{"formula": "A-site-ordered perovskite HoCu3Mn4O12", "xc": "r²SCAN+U", "ε_2^inter(0.5 eV)": 4.4, "ε_2^inter(0.75 eV)": 2.1, "ε_2^inter(1 eV)": 1.5, "ε_2^inter(1.25 eV)": 1.4, "ε_2^inter(1.5 eV)": 1.4, "ε_2^inter(2 eV)": 3.9}
{"formula": "BaLaCuSe3", "sg": "No. 63", "xc": "HSE", "calculated VBM–CBM gap [eV]": 1.96}
{"formula": "Zr5BiAs2", "sg": "No. 140", "xc": "r²SCAN", "Zr 4d electron count per atom (filled states)": 3.2, "DOS-weighted average of E − E_F over occupied Zr 4d states [eV]": -1.87, "Bi 6s electron count per atom (filled states)": 1.5, "DOS-weighted average of E − E_F over occupied Bi 6s states [eV]": -11.81, "Bi 6p electron count per atom (filled states)": 3.6, "DOS-weighted average of E − E_F over occupied Bi 6p states [eV]": -3.53}
{"formula": "Mg6SeS5", "sg": "No. 12", "xc": "r²SCAN", "hole effective mass m_h* at 7° from the (100) normal [m0]": 0.73, "m_h* (7° from c) [m0]": 1.3, "m*_h,b [m0]": 1.4}